DFT results

wurtzite beryllium oxide (No. 186), interstitial H, with the pure elements as reservoirs / r²SCAN with HSE06 band edges (remark: not checked against measurements) / defect formation energy at mid-gap 2.79 eV / favored charge state for the Fermi level at the gap center 1 e
wurtzite Ga$_{0.75}$Sc$_{0.25}$N with 2.08% Gd on the cation sublattice, stress-free, one quasi-random Ga35Sc12GdN48 cell / DFT (PBEsol) (remark: not checked against measurements) / longitudinal acoustic velocity along c (open circuit) 7.00 km s⁻¹
one Ar atom on free-standing monolayer h-BN with a six-atom hole (one ring) whose 6 rim atoms each carry one H, at the transition state for passing through / r²SCAN+rVV10 / largest harmonic wavenumber from the guest-only partial Hessian (sheet frozen) 214 cm^-1 / 2nd highest harmonic wavenumber of the guest with the sheet frozen 200 cm^-1
the aqueous cleavage of the Ga-P bond of Ga(OH)2(H2O)-PH2 (a cluster model of GaP) by HF, no further explicit waters, etchant at 1 mol/L, a path on which the metal first binds the new group / PBE0-D3(BJ)/SMD//B3LYP-D4 (remark: this method missed its lab check; includes the metal's uptake of water; the metal may hold too few waters) / ΔG of the product complex vs. separated reactants (25 °C) -32.8 kJ mol⁻¹
self-trapped holes (a peroxide at charge +2) in amorphous In-Ga-Zn oxide (In:Ga:Zn = 5:1:3), charge +2, as a peroxide ion, with O bonded to Zn at 2.15 Å, In at 2.29 Å, In at 2.48 Å, and O bonded to In at 2.20 Å, In at 2.35 Å, Zn at 2.35 Å / DFT (r2SCAN) (remark: a learned potential made the glass) / O–O bond distance 1.510 Å / highest harmonic wavenumber of the defect with the host atoms frozen 811 cm^-1 / mean Bader atomic charge Q$_B$ of the specified O atoms -0.71 e
silicon carbide (No. 186), Al occupying the Si lattice site at a (4,4)-type quadruple Shockley fault lying in the (0001) plane, 4H polytype, Zhdanov numbers counted towards the Si face, charge -1 / r²SCAN (VASP) / Bader charge of Al at the site nearest the fault plane 2.3 e / d$_{min}$(Al–C) at the site closest to the fault plane 1.972 Å / off-site shift Δr(Al) at the site closest to the fault 0.00 Å / QTAIM charge of Al at a site remote from the fault 2.3 e / shortest Al–C bond length far from the fault 1.972 Å / Al off-site displacement (far from the fault plane) 0.00 Å
tetragonal magnesium fluoride, Sc atom occupying a Mg lattice site / DFT (r2SCAN) / Q$_{Bader}$(Sc), q = +1 2.28 e / Q$_{Bader}$(Sc), q = 0 1.70 e
ferroelectric Pca2_1 Hf$_{0.5}$Zr$_{0.5}$O$_2$(001) film sandwiched between Mo(110) electrodes under short-circuit conditions, 10 cation planes thick, ordered alloy, bcc Mo strained to fit the film, abrupt single-domain model, polarization counted from cubic fluorite / RPBE on r²SCAN+rVV10 geometries (remark: not checked against measurements) / E$_z$ in the film (+z along the out-of-plane polarization) -0.8 MV/cm
a-InGaZnO$_4$, O atom (neighbours Ga at 1.86 Å (which has 4 O), Zn at 1.95 Å (4 O), In at 2.13 Å (6 O); 1.99 Å from the defect) at an O vacancy (charge +2; the missing O was bonded to 2 Ga and 1 Zn; nearest metals Ga at 2.1 Å, Zn at 2.2 Å, Ga at 2.6 Å, Zn at 3.0 Å and In at 3.2 Å) / r²SCAN ΔSCF (remark: not checked against measurements; a learned potential made the glass; without the cell's charged background, about 0.2 eV higher per unit of positive charge) / ΔBE(O 1s) relative to the O mean in the defect-free film 0.28 eV
molybdenum disilicide (No. 139), free-standing (101) slab, 0.59 nm thick,, 6 atomic layers, both faces Si-terminated and cut 0.99 Å above the next Mo layer, with 7.4 F atoms/nm² adsorbed in an ordered layer on the top face / DFT (r2SCAN) (remark: not checked against measurements) / adsorption energy per F atom relative to ½ F$_2$ (negative = bound, no ZPE) -4.23 eV
a-SiO$_2$ slab with 4.1 surface OH per nm², HfCl4 adsorbed on a full inhibitor layer of 1,3-dimethylimidazol-2-ylidene (bound by IMe + H* → C5H9N2*; 0.7 per nm²), 1.45 nm² cell, gas at 10 Pa / transition-state theory on r²SCAN+rVV10 (remark: not checked against measurements; one patch of a glass that a learned potential made; the slab has a lower form; with estimated vibrations) / log10(θ) at adsorption-desorption equilibrium for the intact molecule, 250 °C, reactions ignored 0.0
first intermediate of Ge–O bond scission in Ge(OH)$_3$-OGe(OH)$_3$ (GeO$_2$ cluster model) by NH$_3$ in water, 3 further explicit waters, etchant at 1 mol/L, associative path; at this point: adduct / B3LYP-D4/C-PCM / Ge–O(leaving group) distance 1.879 Å / Ge-N bond length (entering group) 2.082 Å / entering group–reaction centre–leaving group bond angle 176 degrees
Lu3Cu4Ge4 (Immm), r2SCAN structure, axes a < b < c / LAK / ballistic conductance per unit area across the (111) plane 0.290 ×10¹⁵ S/m²
IrAl (Pm-3m), (110) surface, 16.9 Å slab, relaxed in the 1×1 cell, cut between atomic planes 2.12 Å apart, with Ir and Al outermost on both sides / DFT (r2SCAN) / E$_{vac}$ − E$_F$ 5.1 eV
boron-doped zinc blende Al$_{0.67}$Sc$_{0.33}$N, 2.08 at.% on the cation sublattice, stress-free, one quasi-random Al31Sc16BN48 cell / HSE06 on r²SCAN+rVV10 geometries (remark: not checked against measurements) / energy referenced to the wurtzite polymorph 113.9 meV per formula unit
polar orthorhombic (Pca21) ZrO$_2$ with Y on 6.25% of the cation sites and Ta on 6.25% of the cation sites, stress-free, one quasi-random Zr28Y2Ta2O64 cell, uniform polarization reversal with the polar and spacer layers swapping roles / r²SCAN+rVV10 (remark: the band's highest image may be no saddle; another path to the same state is lower) / V$_{TS}$ per cation 36.88 Å^3 / calculated energy gap (at the transition state) 4.7 eV
two-atom system of uncharged Sb and Hf in free space, lowest electronic state found, positive if the Hf end is positive / scalar-relativistic r²SCAN / dipole moment function μ(R) at R = 1.5 Å 0.58 D / dipole moment function μ(R) at R = 1.6 Å 0.50 D / dipole moment function μ(R) at R = 1.8 Å 1.91 D / dipole moment function μ(R) at R = 2 Å 3.15 D / dipole moment function μ(R) at R = 2.2 Å 3.94 D / dipole moment function μ(R) at R = 2.4 Å 4.35 D
amorphous oxide with a metal composition of In:Ga:Zn = 2:1:2, O atom (neighbours Ga at 1.87 Å (which has 5 O), Zn at 1.92 Å (4 O), Zn at 1.98 Å (5 O); 3.32 Å from the defect) at an O vacancy (charge +1; the missing O was bonded to 1 In and 3 Zn; nearest metals In at 2.2 Å, Zn at 2.2 Å, Zn at 2.3 Å, Zn at 2.5 Å and Zn at 3.7 Å) / DFT (r2SCAN) (remark: not checked against measurements; a learned potential made the glass; it may ionize in a larger cell; this form is never the stable one in HSE06) / contact hyperfine parameter for O-17 -44.9 MHz / ¹⁷O hyperfine coupling A$_{xx}$ (smallest-magnitude principal value) -39.4 MHz / principal ¹⁷O HFCC (middle in magnitude) -39.5 MHz / largest-magnitude principal value of the ¹⁷O hyperfine tensor -55.8 MHz
N on O's site in amorphous In-Ga-Zn oxide (In:Ga:Zn = 3:2:1), at an O site originally bonded to Ga at 1.91 Å, In at 2.17 Å, In at 2.21 Å, Zn at 2.24 Å / DD-PBE0 (remark: a learned potential made the glass; not checked against measurements, and a related check on crystals missed; a single hole may be bound too weakly; one site in one model) / E$_c$ − ε(+1/0) 1.42 eV / E$_c$ − ε(0/−1) 1.26 eV / ε(+1/0) − E$_v$ 1.82 eV / ε(0/−1) − E$_v$ 1.98 eV
tetragonal P42/nmc phase of Hf$_{0.25}$Zr$_{0.75}$O$_2$ with 6.25% of the O sublattice left vacant without charge compensation, stress-free, one quasi-random Zr24Hf8O60 cell / r²SCAN+rVV10 (remark: this method missed its lab check) / ε$_r$^S (static, mean) 51.7 / smallest principal static relative permittivity, strain-clamped 19.2 / intermediate principal value of the clamped static dielectric tensor 66.2 / largest principal static relative permittivity ε^S 69.8
an isolated pair of neutral Zr and Tc atoms, lowest electronic state found, relative to the separate atoms / scalar-relativistic ωB97M-V (remark: not checked against measurements) / energy relative to the separated atoms at R = 0.7 Å 840.0 eV / energy relative to the separated atoms at R = 0.8 Å 508.7 eV / energy relative to the separated atoms at R = 0.9 Å 303.2 eV / energy relative to the separated atoms at R = 1 Å 179.5 eV / energy relative to the separated atoms at R = 1.1 Å 106.0 eV / energy relative to the separated atoms at R = 1.2 Å 61.77 eV
HCN* dissociation into CH* and N* on the N/Ti-terminated TiN(100) surface / optB88-vdW//rev-vdW-DF2 (remark: the same calculation in rev-vdW-DF2 missed its lab check) / forward barrier E$_a$,fwd, referenced to the adsorbed reactant 2.64 eV / E$_{TS}$ relative to the gas-phase reactant 1.92 eV
reaction Ni(CH2CHCH2)2(g) → Ni(s) + 3 C2H2(g) + 2 H2(g) / ωB97M-V with measured sublimation enthalpies (remark: this method missed its lab check) / enthalpy of reaction at 298 K 4.76 eV
gaseous GeH2I, name: iodogermyl radical / CCSD(T)//ωB97X-D3(BJ) (remark: not checked against measurements) / IE_v 8.38 eV / IP_ad 7.66 eV / EA_adiab 2.53 eV
amorphous In-Ga-Zn oxide (In:Ga:Zn = 4:2:3), O atom (bonded to 1 In, 1 Ga and 2 Zn; 2.90 Å from the defect) at an O vacancy holding two H (charge 0; as two H on metals; the missing O was bonded to 4 In; nearest metals In at 2.1 Å, In at 2.2 Å, In at 2.6 Å, In at 2.6 Å and In at 3.3 Å) / HSE06 on r²SCAN geometries (remark: such values missed their lab check; a learned potential made the glass) / nuclear quadrupole coupling constant C_Q of ¹⁷O -2.00 MHz
Pca2₁ Hf$_{0.5}$Zr$_{0.5}$O$_2$ with 6.25% Gd on cation sites, compensated by vacancies on 1.56% of O sites, (111) film at +3% biaxial strain, one quasi-random Hf15Zr15Gd2O63 cell, uniform polarization reversal with oxygen crossing the cation planes, through Pbcm / r²SCAN+rVV10 (remark: this method missed its lab check; real films switch at far lower fields) / intrinsic switching field from the maximum slope of the energy path, forward 18.9 MV/cm / intrinsic coercive field for backward switching, from the steepest slope of the energy path 17.1 MV/cm
a-Si$_3$N$_4$ with 4.3 NH$_2$/nm² and 4.3 NH/nm², reaction N-H* + Ru(cymene)(chd) → N-Ru(cymene)(chd·H)* (Ru(cymene)(chd) = (1,3-cyclohexadiene)(p-cymene)ruthenium) at a full inhibitor layer of acetic acid (bound by AcOH + NH2* → C2H3O2* + NH3; 4.3 per nm²), less one molecule per cell,, 1.16 nm² cell, gas at 10 Pa / transition-state theory on optB88-vdW//r²SCAN+rVV10 (remark: not checked against measurements; a spectator ligand has slipped on or left its metal; an unconfirmed saddle; its edge-sharing tetrahedra may be unusually reactive; one patch of a glass that a learned potential made; the slab has a lower form; with estimated vibrations) / Arrhenius activation energy at 250 °C, relative to the adsorbed state 2.07 eV / log k (base 10, k in s⁻¹) for the surface reaction from the adsorbed state at 250 °C -5.7 / log10 of the reverse rate constant in s⁻¹ at 250 °C 5.6 / log₁₀ of the forward reaction rate per surface site (s⁻¹) at 250 °C, back reaction ignored -8.9
Ca in place of Al at the 180° domain wall on (10-10) in wurtzite AlN, the zigzag inversion boundary IDB*, charge -1, one defect per 185 Å² of wall, wall moving held flat / PBEsol on r²SCAN+rVV10 geometries (remark: not checked against measurements) / energy barrier for moving the defect-free domain wall over the same wall area 5.594 eV
bixbyite indium oxide (No. 206), complex of interstitial F and interstitial H, charge +1, spin 1/2, about C1 symmetry, nucleus: H with 1 O at 0.98 Å, part of the defect, 7.44 Å from the atom with the most spin / hybrid DFT (HSE06) (remark: the defect's images may have set the spin's place) / ¹H isotropic hyperfine coupling constant -0.04 MHz / ¹H anisotropic hyperfine constant b (A∥ = a + 2b) 0.39 MHz / N↑ − N↓ in the atom's Voronoi cell 0.000 electrons
bare Cu(111) surface, C atom (bonded to 3 H and C) of intact adsorbed EtCOOH, coverage 1.14 per nm² / RPBE ΔSCF on r²SCAN+rVV10 geometries (remark: not checked against measurements; the hole is probably overscreened in this small cell; a charge-transfer final state, so the main line may lie higher) / C 1s binding energy shift relative to C bonded to 3 H and C in gas-phase propionic acid, after adding the work function of the adsorbate-free surface -0.37 eV
beta-gallium oxide (No. 12), C atom occupying an O lattice site, on the O site with 3 Ga neighbours at a mean 1.87 Å, net spin 0 μB at charge +2 and 1 μB at charge +1, in a metastable form at charge +2 / HISS + one-dimensional multiphonon theory with HSE06 coupling (remark: one charge is never the lowest (negative U); a lower electronic state was found; other routes probably dominate; depends on where the coupling is taken; such values missed their lab check badly, and real capture can be far faster) / direct NMP electron capture cross section, 300 K, charge state +2 1.1e-18 cm²
amorphous TiO2 with 4.1 OH per nm², MoCl5 adsorbed on a full inhibitor layer of (dimethylamino)trimethylsilane (bound by SiMe3(NMe2) + H* → SiC3H9* + C2H7N; 3.4 per nm²), 1.46 nm² cell, gas at 10 Pa / transition-state theory on optB88-vdW//r²SCAN+rVV10 (remark: not checked against measurements; one patch of a glass that a learned potential made; with estimated vibrations) / log10(θ) at adsorption-desorption equilibrium for the intact molecule, 400 °C, reactions ignored -8.2